Q: What does r2SCAN on r2SCAN+rVV10 geometries give for a surface Ga atom (bonded to 4 O; 2.5 Å below the surface's top heavy atom) of bare amorphous InGaZnO4 (remark: one small patch, and a learned potential made the glass)?
A: The atoms-in-molecules (AIM) charge on Ga in the ground state is 1.88 e and the Bader charge on Ga in the core-hole state, including the charge of the hole is 2.27 e.

Q: What does r2SCAN ΔSCF on r2SCAN+rVV10 geometries give for a Cl atom (in Cl3HfOZn; bonded to Hf; one of 3 alike) of the adsorbed product of the step Zn-O-H* + HfCl4 → Zn-O-HfCl3* + HCl (earlier: ZnMe2 binds at O-H and loses Me as CH4, then H2O replaces the grafted group's Me with OH, releasing CH4) on α-cristobalite SiO2(101) surface with 4.9 single silanol groups per nm² (surface coverage 0.61 nm⁻²) (remark: not checked against measurements; the product may have lower forms)?
A: The Cl 2p3/2 XPS chemical shift referenced to the Cl atom bonded to Hf in the free HfCl4 molecule is -1.06 eV, the initial-state contribution to the Cl 2p3/2 core-level shift relative to Cl bonded to Hf in gas-phase HfCl4 is -0.45 eV and the Cl 2p3/2 BE shift due to final-state effects, referenced to Cl bound to Hf in HfCl4 vapor is -0.61 eV.